First-principles data

amorphous InGaZnO<sub>4</sub> with a low mass density of 4.75 g cm⁻³, Zn atom (bonded to 5 O; 2.57 Å from the defect) at interstitial H (charge +1; as a hydroxyl; nearest metals In at 2.5 Å, In at 2.5 Å, Zn at 2.6 Å, In at 2.7 Å and In at 2.7 Å) | HSE06 on r2SCAN geometries (remark: such values missed their lab check; a learned potential made the glass) | ⁶⁷Zn quadrupolar coupling constant C_Q: 21.7 MHz